First-principles data

## elementary reaction SiH₃CH₃* → SiH₂CH₃* + H* on the Si-terminated (111) surface of C54-phase TiSi₂ at a preadsorbed I coverage of 5.9 nm⁻², slab cell with a surface area of 1.36 nm²
RPBE//rev-vdW-DF2 results
remark: the layer has a lower arrangement that the search missed; the layer rearranges into a higher form than its reference, and a lower one may exist; it binds differently on the clean surface; the clean surface's value is doubtful
difference in gas-referenced transition-state energy between the covered and clean surfaces (covered − clean): 1.22 eV